Simulation summary

crystal & system & method & remark & mean Born effective charge Z*$_{aa}$ of Pb [e] & bb component of the Born effective charge tensor averaged over Pb sites [e] & Born effective charge along c averaged over all Pb ions [e] & mean Born effective charge Z*$_{aa}$ of O [e] & bb component of the Born effective charge tensor averaged over O sites [e] & Born effective charge along c averaged over all O ions [e] \\
\hline
anatase TiO2 with 1 Pb for Ti and 2 Ta for Ti in 16 formula units & lowest arrangement found, stress-free, space group P1, the ideal anatase cell's axes a ≤ b & PBEsol on r2SCAN+rVV10 geometries & not checked against measurements & 3.51 & 3.23 & 3.76 & -3.05 & -3.10 & -2.68 \\